Simulation summary

Crystal & Space group & Theory & Result \\
\hline
Au3 Mn1 Pd4 & I4/mmm & r2SCAN & shear modulus of elasticity 45.2 GPa; modulus of elasticity in tension 124 GPa; Poisson coefficient 0.37; D_calc 14 g/cc; hydrostatic bulk modulus 162 GPa; universal anisotropic index 1.6 \\
MoCu4 & I4/mmm & r2SCAN & reflectance at 450 nm 56 %; reflectance at 550 nm 63 %; reflectance at 633 nm 68 %; reflectance at 650 nm 67 % \\
Ba1 Hf1 Te3 & Pnma & r²SCAN+rVV10 & Ba 5p electron count per atom (filled states) 6.0; occupied Ba 5p band center relative to the valence band maximum -13.66 eV; Hf 5d electron count per atom (filled states) 2.7; Te 5s electron count per atom (filled states) 1.8; occupied Te 5s band center relative to the valence band maximum -10.94 eV; Te 5p electron count per atom (filled states) 4.8 \\
ordered Ba0.5Sr0.5S & R-3m & r²SCAN+SOC & split-off energy Δ_so 0.12 eV; SOC-induced valence-band spin splitting 0.00 meV; valence-band spin-splitting coefficient α 0.00 eV Å; CB spin splitting 0.00 meV; conduction-band spin-splitting constant α 0.00 eV Å \\
In1 Pd4 Zn2 Zr1 & P4/mmm & r2SCAN & average interband dielectric loss factor ε″ over the 800–2500 nm band 24 \\
Cd1 F8 Ir1 Li2 & Cmmm & HSE06 & size of the largest magnetic moment inside any iridium atomic sphere 0.53 μ_B \\
Ir1 Pt2 Sc4 Zn1 & R-3m & r2SCAN & Sc–Ir nearest-neighbor distance 2.78 Å; Sc–Pt nearest-neighbor distance 2.81 Å; Sc–Zn nearest-neighbor distance 2.85 Å \\
I1 In1 O6 Sr2 & C2/m & r²SCAN+SOC & SOC-induced valence-band spin splitting 0.00 meV; valence-band spin-splitting coefficient α 0.00 eV Å; CB spin splitting 0.00 meV; conduction-band spin-splitting constant α 0.00 eV Å \\
Cu2 Ni1 O3 & Pmmn & r²SCAN+U & m*_DOS (electrons) 6.8 m_e; effective density of states in the conduction band at room temperature 4.4e+20 cm^-3; ΔE to next CB (same spin) 0.00 eV; hole mass 2.1 m_e; hole DOS mass m_dh 7.0 m_e; effective density of states for holes at room temperature 4.6e+20 cm^-3 \\
C10H15CaNO9P2 & P-1 & r²SCAN+rVV10 & O–H nearest-neighbor distance 0.98 Å; N–H nearest-neighbor distance 1.03 Å; C–H nearest-neighbor distance 1.08 Å; C–O nearest-neighbor distance 1.23 Å; d_NN(C–C) 1.38 Å; P–O nearest-neighbor distance 1.50 Å \\
Hg2SiTe4 & I-4 & HSE06 & theoretical direct band gap 1.26 eV; theoretical band gap with SOC 0.98 eV; theoretical direct band gap with SOC 0.98 eV \\
La9Bi5O5 & P4/n & r²SCAN+rVV10 & C11 139 GPa; C12 43.8 GPa; C13 28.5 GPa; C33 144 GPa; C44 22.3 GPa; C66 31.3 GPa \\